Simulation summary

| compound | case | functional | remark | result |
|---|---|---|---|---|
| 4H-SiC (P63mc) with a substitutional Sb concentration of 3.0×10²¹/cm³ (6.25% of C lattice sites) | periodic array of neutral dopants, site beside 4 Si (hexagonal), at the undoped r2SCAN lattice, site symmetry 3m | r2SCAN | not checked against measurements; another form is close in energy, and other methods may prefer it | mean normal strain (εxx + εyy + εzz)/3 on freeing the cell 2.415 %; (c − c₀)/c₀ expected on cell optimisation 2.688 %; relative linear expansion perpendicular to c expected on cell optimization 2.278 %; dopant lattice expansion coefficient β = (Δa/a)/N 7.98 Å^3; calculated shift in band-gap energy when only the dopants' lattice strain is included -0.016 eV |
| (C, O)-codoped wurtzite AlN (4.17% and 4.17% of anion sites, respectively) | fully relaxed Al48C2N44O2 supercell | HSE06 | this method missed its lab check | calculated bandgap energy (counting any defect levels) 4.78 eV |
| amorphous Si3N4 with 4.3 NH2 and 4.3 NH per 100 Å² of surface | tricarbonyl(trimethylenemethane)ruthenium adsorbed on a full inhibitor layer of methanesulfonic acid (bound by MeSO3H + NH2* → CH3SO3* + NH3; 3.4 per nm²), less one molecule per cell,, 1.16 nm² supercell | r²SCAN+rVV10 | not checked against measurements; one patch of a glass that a learned potential made; the slab has a lower form | molecular E_ads, negative for exothermic adsorption -0.67 eV |
| gaseous Nb(NH2)4 | name: tetraamidoniobium | CCSD(T)//ωB97X-D3(BJ) | not checked against measurements; a ground state's spin is unsure; the ion is at best metastable | adiabatic EA -0.28 eV; vertical photodetachment energy of the anion 0.70 eV |
| gas-phase reaction Ru(C2H5)Cp(CO)2 → RuHCp(CO)2 + C2H4 | - | r²SCAN+rVV10//PBE0-D3(BJ) | not checked against measurements | reaction enthalpy at 298 K 72.4 kJ mol⁻¹ |
| hydroxylated monoclinic ZrO2(-111), with 4.5 bridging OH per nm² | reaction O-H* + Si(nPr)(OMe)3 → O-Si(nPr)(OMe)2* + MeOH (Si(nPr)(OMe)3 = trimethoxy(propyl)silane), 1.33 nm² cell, gas at 10 Pa | transition-state theory on rev-vdW-DF2//r²SCAN+rVV10 | this method missed its lab check on sticking probabilities | log10(k_rev/s⁻¹) at 250 °C 8.0; log10 of the reactive sticking probability at 250 °C 0.0 |
| a-InGaZnO4 model prepared by cooling at 3 K/ps | Ga atom (bonded to 4 O; 3.62 Å from the defect) at an O vacancy (charge +2; the missing O was bonded to 1 Ga and 2 Zn; nearest metals Ga at 2.0 Å, Zn at 2.1 Å, Zn at 2.7 Å, Ga at 3.1 Å and Ga at 3.1 Å) | HSE06 on r²SCAN geometries | such values missed their lab check; a learned potential made the glass; the structure isn't a minimum in HSE06; includes a lasting rearrangement of the glass | ⁷¹Ga NMR quadrupolar coupling parameter C_Q -22.8 MHz |
| HfO2 with the monoclinic P21/c structure and 6.25% cationic substitution by C | cell and ions relaxed to zero stress, single Hf30C2O64 SQS cell | r2SCAN | not checked against measurements | min(apc, bpc, cpc) 5.143 Å; median of the three pseudocubic lattice parameters 5.148 Å; largest pseudocubic lattice parameter 5.306 Å |